{"formula": "Pt_2 cluster on Mo(110) with a 1/2 ML (2×1) O overlayer in threefold hollows", "case": "lowest energy found, reactions with the surface allowed", "xc": "RPBE", "remark": "the same calculation in r2SCAN+rVV10 missed its lab check; may include a change of the surface itself; it reacts with the surface, and a lower structure may well be missing", "energy per atom to break the cluster up completely into isolated adatoms on the surface [eV]": 0.09, "formation energy per metal atom (reference: bulk metal) [eV]": 0.05, "binding energy per atom relative to free atoms (positive = bound) [eV]": 4.78}
{"formula": "Ge-I", "case": "In-vacancy complex, at the measured lattice, charge 0, spin 1/2, about C2h symmetry, nucleus: Ge with 4 Ge at 2.45 to 2.46 Å, 6.34 Å from the atom with the most spin, mean of 2 alike", "xc": "PBEsol on HSE06 geometries", "remark": "probably depends on the cell's size; sensitive to the k-mesh", "net spin within the atom's Voronoi cell [electrons]": 0.005}
{"formula": "bixbyite In2O3", "sg": "Ia-3", "case": "pair made of O-site N and In-site Ga, minimum-energy configuration at every charge state", "xc": "DFT-HSE06", "remark": "not checked against measurements", "E_f(strained) − E_f(unstrained) for q = -1 at EF = E_VBM, hydrostatic ΔV/V0 = -1.5% [meV]": -81, "E_f(strained) − E_f(unstrained) for q = -1 at EF = E_VBM, hydrostatic ΔV/V0 = +1.5% [meV]": 73, "strain-induced change in formation energy of the defect in charge state -1 with the Fermi level at the valence band maximum, most favourable orientation, (001) biaxial strain of -2% [meV]": -154, "strain-induced change in formation energy of the defect in charge state -1 with the Fermi level at the valence band maximum, most favourable orientation, (001) biaxial strain of +2% [meV]": 64, "change in defect formation energy at -1% strain under uniaxial stress along [110] for charge state -1, most favorable orientation, Fermi level at the VBM [meV]": -35, "change in defect formation energy at +1% strain under uniaxial stress along [110] for charge state -1, most favorable orientation, Fermi level at the VBM [meV]": 2}
{"formula": "bare AlN(10-10)", "case": "O atom (bonded to C, and to Al of the surface; O-C 1.30 Å, O-surface Al 1.90 Å) of intact adsorbed CoCp(CO)2, coverage 1.08 per nm²", "xc": "PBEsol ΔSCF on r2SCAN+rVV10 geometries", "remark": "its lab check passed, but had no case like this", "O 1s binding energy (referenced to the vacuum level of the adsorbate-free surface, calibrated to one measured line) [eV]": 537.14}